DFT results

HISS gives V_O near the a-Al2O3/a-In3GaZn2O8 interface (a-In3GaZn2O8 side, 5.2 Å from interface 2, local coordination 2 In + 2 Zn) (remark: one site in one model; shallow levels aren't counted; a lower structure may be missing) a stable charge with the Fermi level at the VBM of amorphous In3GaZn2O8 of 2 e and a stable charge with the Fermi level at the CBM of amorphous In3GaZn2O8 of 0.00 e.
HISS predicts that Al on In's site near the interface of amorphous HfO2 on amorphous In3GaZn2O8 (3.3 Å into the amorphous In3GaZn2O8 from interface 1) (remark: one site in one model; shallow levels aren't counted; includes a wider rearrangement of the stack) has a stable charge with the Fermi level at the VBM of amorphous In3GaZn2O8 of 2 e and a stable charge with the Fermi level at the CBM of amorphous In3GaZn2O8 of 0.00 e.